Calculated properties

According to rev-vdW-DF2, the reaction AlH(N(CH3)2)* → Al(N(CH3)2)* + H* on Al-terminated D023-ZrAl3(110) has an Al-H bond length in the transition state (breaking bond) of 3.27 Å, an abs(ν$_{imag}$) at the TS, rigid slab of 311 1/cm, a net atomic Bader charges summed over the adsorbate in the transition state of -1.17 e and a ZPE correction to the forward barrier of -0.05 eV.
At the DD-r2SCAN level, an Ir substitutional on Zn (Ir$_\text{Zn}$) in ZnO (zinc oxide) (total spin moment of 0 μB in the +3 charge state and 1 μB in the +2 charge state) (remark: such values missed their lab check) shows a relaxation energy in charge state +3, from the equilibrium geometry of charge state +2 of 1.11 eV, a Huang–Rhys factor S for relaxation in charge state +3 from the geometry of charge state +2 of 36, an effective vibrational quantum ħΩ at charge +3 along the generalized coordinate Q between charge states +3 and +2 of 27 meV, a relaxation energy in charge state +2, from the equilibrium geometry of charge state +3 of 1.26 eV, a Huang–Rhys factor S for relaxation in charge state +2 from the geometry of charge state +3 of 39 and an effective vibrational quantum ħΩ at charge +2 along the generalized coordinate Q between charge states +3 and +2 of 29 meV.
At the r2SCAN+rVV10//rev-vdW-DF2 level, chlorine loss from adsorbed SiBrCl$_2$ (SiBrCl$_2$* → SiBrCl* + Cl*) on the Mo/Si-terminated (110) slab of tetragonal MoSi$_2$ (remark: the same calculation in rev-vdW-DF2 missed its lab check) shows a barrier height from the adsorbed reactant to the transition state of 0.16 eV.
According to r2SCAN, CeO2 (space group Fm-3m) (fluorite-type structure, in shear on (001) along [100], other stresses relaxed) (remark: past the first instability in r2SCAN) has a strain perpendicular to the slip plane at a shear strain of 28% of 3.2 %, a strain perpendicular to the slip plane at a shear strain of 31.5% of 4.2 %, a strain perpendicular to the slip plane at a shear strain of 35% of 5.2 %, a strain perpendicular to the slip plane at a shear strain of 38.5% of 6.4 %, a strain perpendicular to the slip plane at a shear strain of 42% of 7.7 % and a strain perpendicular to the slip plane at a shear strain of 45.5% of 9.0 %.